At the HSE06 on r2SCAN geometries level, an O atom (bonded to 4 In; 3.99 Å from the defect) at an O vacancy (charge 0; the missing O was bonded to 3 In and 1 Zn; nearest metals Zn at 1.7 Å, In at 2.1 Å, In at 2.1 Å, In at 2.6 Å and In at 3.5 Å) in amorphous mixed oxide of indium, gallium and zinc in the atomic proportions 2:1:1 (remark: such values missed their lab check; a learned potential made the glass) shows an oxygen-17 quadrupolar coupling C_Q of 3.36 MHz. According to HSE06 (relaxed in HSE06), O_i in amorphous InGaZnO<sub>4</sub> generated with a cooling rate of 3 K/ps (local structure when q = 0: peroxide unit, one O bound to Ga/In at 2.02/2.22 Å, the other to In/In at 2.16/2.24 Å) (remark: a learned potential made the glass; not checked against measurements, and a related check on crystals missed; the RPA puts such levels lower in energy; one site in one model) has a (0/−2) charge transition level below the CBM of 1.05 eV. According to scalar-relativistic r2SCAN, an isolated pair of neutral V and Cs atoms (lowest electronic state found, the interaction energy over the bare nuclei's repulsion) (remark: not checked against measurements) has a screening function at r = 0.7 Å of 0.0248, a screening function at r = 0.8 Å of 0.0179 and a screening function at r = 0.9 Å of 0.0132. According to DFT (r2SCAN), Na at an interstitial site (Na<sub>i</sub>) in zincblende Ge<sub>0.5</sub>Si<sub>0.5</sub> (ordered model, q = +1) has an isotropic on-site force constant of Na of 7.6 eV/Å².